Computed values

When the reaction Zr(NMe2)4 → Zr(NMe2)3* + NMe2* (Zr(NMe2)4 = tetrakis(dimethylamido)zirconium) at a full inhibitor layer of butanethiol (bound by BuSH + OH* → C4H9S* + H2O; 3.0 per nm²), less one molecule per cell, on hydroxylated m-ZrO$_{2}$($\bar{1}$11) with 4.5 × 10¹⁴ bridging OH/cm² (A = 1.33 nm² per cell) is calculated with ωB97M-V//r²SCAN+rVV10 (remark: not checked against measurements; in the adsorbed product the ligand only bridges to the surface), the energy change of reaction from isolated reactants to adsorbed products is -2.39 eV.

We ran rev-vdW-DF2//r²SCAN+rVV10 on the reaction O-H* + CoCp2 → O-Co(C5H5)* + CpH (CoCp2 = bis(cyclopentadienyl)cobalt) on a-HfO$_{2}$ (6.7 OH/nm²) (A = 1.19 nm² per cell) (remark: not checked against measurements; one patch of a glass that a learned potential made) and found that its energy change of reaction from isolated reactants to adsorbed products is -0.24 eV.

When the reaction MoO2(acac)* + H2 → MoHO2* + Hacac on amorphous WO3 with 4.1 OH per nm² (a model of tungsten's native oxide), carrying the product of MoO2(acac)2 → MoO2(acac)* + acac* (A = 1.46 nm² per cell) is calculated with optB88-vdW//r²SCAN+rVV10 (remark: not checked against measurements; a structure isn't fully relaxed; one patch of a glass that a learned potential made; the precursor's own reaction is doubtful), the overall energy change of reaction from isolated reactants to isolated products is 1.68 eV and the desorption energy of the gaseous by-product is 0.73 eV.

When the reaction Si-H* + Ru(tmm)(CO)3 → Si-Ru(CO)3(tmm·H)* (Ru(tmm)(CO)3 = tricarbonyl(trimethylenemethane)ruthenium) on OH/H-terminated Si(100)-(2×1) (one of each per dimer, all OH on the same side of the dimer row) (A = 1.18 nm² per cell) is calculated with optB88-vdW//r²SCAN+rVV10 (remark: not checked against measurements), the energy change of reaction from isolated reactants to adsorbed products is -0.81 eV.

We ran r²SCAN+rVV10 on the reaction C4H10O3P* + H2 → BuPO3H2 + H* at a full inhibitor layer of butylphosphonic acid (bound by BuPO3H2 + OH* → PC4H10O3* + H2O; 3.4 per nm²) on amorphous MoO3 with 4.1 OH per nm² (a model of molybdenum's native oxide) (1.46 nm² cell) (remark: this method missed its lab check on layers' densities and losses; one patch of a glass that a learned potential made; the reference surface relaxed to a lower form) and found that its overall energy change of reaction from isolated reactants to isolated products is 2.05 eV.

We ran rev-vdW-DF2//r²SCAN+rVV10 on the reaction Hf(NEtMe)4 → C12H31HfN4* + H* (by C-H scission; Hf(NEtMe)4 = tetrakis(ethylmethylamido)hafnium) on clean NiAl(110) surface (A = 0.92 nm² per cell) (remark: not checked against measurements) and found that its energy change of reaction from isolated reactants to adsorbed products is -1.43 eV.

We ran rev-vdW-DF2//r²SCAN+rVV10 on the reaction [C4H9S]* + MoO2Cl2 → Cl* + [C4H9S]MoO2Cl at a full inhibitor layer of butanethiol (bound by BuSH → C4H9S* + ½ H2; 5.7 per nm²) on Ru(0001), with a quarter layer of O in hcp hollows (2×2) (1.76 nm² cell) (remark: not checked against measurements) and found that its energy change of reaction from isolated reactants to adsorbed products is 1.12 eV and its overall energy change of reaction from isolated reactants to isolated products is 0.40 eV.

We ran optB88-vdW//r²SCAN+rVV10 on the reaction C2H2N3* + H2O → triazole + OH* at a full inhibitor layer of 1,2,4-triazole (bound by triazole + NH2* → C2H2N3* + NH3; 3.4 per nm²) on a-Si$_{3}$N$_{4}$ with 4.3 NH$_{2}$/nm² and 4.3 NH/nm² (A = 1.16 nm² per cell) (remark: r2SCAN+rVV10 missed its lab check on layers' densities and losses; its edge-sharing tetrahedra may be unusually reactive; one patch of a glass that a learned potential made; the slab has a lower form) and found that its energy change of reaction from isolated reactants to adsorbed products is -1.30 eV, its overall energy change of reaction from isolated reactants to isolated products is -0.19 eV and its desorption energy of the gaseous by-product is 1.11 eV.

When the reaction C6H17N2Si* → CH2* + C5H15N2Si* at a full inhibitor layer of bis(dimethylamino)dimethylsilane (bound by SiMe2(NMe2)2 → SiC6H17N2* + ½ H2; 0.7 per nm²) on clean (0001) surface of cobalt (A = 1.47 nm² per cell) is calculated with r²SCAN+rVV10 (remark: this method missed its lab check on layers' densities and losses; the products may lie far above their lowest places), the ΔE$_{rxn}$ (adsorbed products) is 0.13 eV.

We ran optB88-vdW//r²SCAN+rVV10 on the reaction Ru(tmm)(CO)3 → RuC7H6O3* (in which the surface's O-H bond parts; Ru(tmm)(CO)3 = tricarbonyl(trimethylenemethane)ruthenium) at a full inhibitor layer of butanethiol (bound by BuSH + OH* → C4H9S* + H2O; 5.8 per nm²), less one molecule per cell, on hexagonal La$_{2}$O$_{3}$(0001) surface with a hydroxyl density of 10.0 OH/nm² (A = 1.20 nm² per cell) (remark: not checked against measurements; other bonds change too; the slab has a lower form; the surface has many forms, and lower ones may exist) and found that its energy change of reaction from isolated reactants to adsorbed products is 1.34 eV.

We ran rev-vdW-DF2//r²SCAN+rVV10 on the reaction O-H* + SiH2I2 → O-SiH2I* + HI at a full inhibitor layer of (dimethylamino)trimethylsilane (bound by SiMe3(NMe2) + H* → SiC3H9* + C2H7N; 2.8 per nm²), less one molecule per cell, on a-SiO$_{2}$ (4.1 OH/nm²) (A = 1.45 nm² per cell) (remark: not checked against measurements; one patch of a glass that a learned potential made; the slab has a lower form) and found that its energy change of reaction from isolated reactants to adsorbed products is -0.32 eV and its overall energy change of reaction from isolated reactants to isolated products is -0.20 eV.

We ran r²SCAN+rVV10 on the reaction [C2H5S]* + Ru(tmm)(CO)3 → [C2H5S]Ru(tmm)(CO)2* + CO (Ru(tmm)(CO)3 = tricarbonyl(trimethylenemethane)ruthenium) at a full inhibitor layer of diethyl disulfide (bound by Et2S2 → 2 C2H5S*; 2.8 per nm²) on bare TiN(100) (1.78 nm² cell) (remark: not checked against measurements; other bonds change too) and found that its energy change of reaction from isolated reactants to adsorbed products is 1.30 eV and its overall energy change of reaction from isolated reactants to isolated products is 1.32 eV.

When the reaction [C2H5O]* + MoCl5 → Cl* + [C2H5O]MoCl4* at a full inhibitor layer of ethanol (bound by EtOH → C2H5O* + H*; 5.1 per nm²), less one molecule per cell, on bare C54 TiSi$_{2}$(001) surface (A = 1.57 nm² per cell) is calculated with r²SCAN+rVV10 (remark: not checked against measurements; the slab has a lower form), the energy change of reaction from isolated reactants to adsorbed products is -1.95 eV and the overall energy change of reaction from isolated reactants to isolated products is 0.01 eV.

When the reaction [C4H9O3P]H* + Hf(NMe2)4 → [C4H9O3P]Hf(NMe2)3* + HNMe2 (Hf(NMe2)4 = tetrakis(dimethylamido)hafnium) at a full inhibitor layer of butylphosphonic acid (bound by BuPO3H2 → PC4H10O3* + H*; 2.8 per nm²) on native cobalt oxide, modelled as wurtzite CoO(0001) with 5.7 bridging OH/nm² (A = 1.40 nm² per cell) is calculated with r²SCAN+rVV10 (remark: not checked against measurements; a chelated product may be lower; a surface atom is drawn up, over an unknown barrier), the energy change of reaction from isolated reactants to adsorbed products is -2.20 eV and the overall energy change of reaction from isolated reactants to isolated products is -1.35 eV.

We ran optB88-vdW//r²SCAN+rVV10 on the reaction O-H* + MoF6 → O-MoF5* + HF (with that O pulled off the surface in the product's settled form) on hydroxylated wz-ZnO(0001) slab with a bridging OH surface density of 5.6 nm⁻² (A = 1.08 nm² per cell) (remark: not checked against measurements; the polar slab has an unscreened field) and found that its energy change of reaction from isolated reactants to adsorbed products is -2.43 eV, its overall energy change of reaction from isolated reactants to isolated products is -1.86 eV, its reaction energy from the separated reactants to the separated products, with the surface annealed is -2.09 eV and its desorption energy of the gaseous by-product is 0.57 eV.

We ran rev-vdW-DF2//r²SCAN+rVV10 on the reaction CoCp(CO)2 → Co(C5H5)(CO)* + CO* (CoCp(CO)2 = dicarbonyl(cyclopentadienyl)cobalt) on bare Mo(110) (1.12 nm² cell) (remark: not checked against measurements) and found that its ΔE, separated reactants → adsorbed products, annealed surface is -4.47 eV.